{"formula": "4H-silicon carbide", "sg": "P63mc", "case": "F–O complex (F_C–O_i), 4H polytype, charge +1, Cs symmetry, atom: the defect's F, with 2 Si and 1 O as neighbours", "xc": "r²SCAN", "largest eigenvalue of the on-site force-constant matrix (all other atoms held fixed) [eV/Å²]": 19.2, "middle eigenvalue of the on-site force-constant matrix with all other atoms held fixed [eV/Å²]": 15.6, "on-site IFC (softest axis, other atoms fixed) [eV/Å²]": 5.27}